First-principles data

Q: What does HLE16 give for a (111) slab of CrH6Sc2 [Fm-3m] (3.7 Å slab)?
A: The calculated smallest direct gap is 0.655 eV.

Q: What does r²SCAN+SOC give for a (010) slab of PdZn5 [Cmmm] (17.3 Å slab)?
A: The density of states within about 0.2 eV of the Fermi level is 0.272 states/eV per atom.

Task: estimate the SCAN+rVV10 result for a slab cut parallel to the (100) plane of MoTaW (t ≈ 13 Å, outermost Mo atoms replaced with Nb).
Answer: work function 4.21 eV

Task: estimate the r²SCAN+SOC result for PbCd2ZnSe4 [Cm] (remark: doubtful: it includes the strain energy of another functional's geometry).
Answer: formation energy -0.64 eV per atom

Task: estimate the PBEsol+DMFT result for Nb2O12Y5 [C2/m].
Answer: calculated band gap 0.00 eV

Task: estimate the r2SCAN result for a neutral missing nitrogen atom (V_N) in Ac2ClNO [P3m1] (supercell of 30 atoms).
Answer: net spin moment of the cell 1 μB and largest spin moment on one atom 0.035 μB

Q: What does HSE06 give for a slab cut parallel to the (001) plane of scandium monogermanide (t ≈ 10 Å, outermost Sc atoms replaced with Zr)?
A: The work function is 3.48 eV.

Q: What does HSE06 give for Cl substituting for O (site 5 of 7) in BaV2P4O14 [P-1] (1 in 28) (remark: doubtful: it includes the strain energy of another functional's geometry)?
A: The substitution energy is 4.15 eV.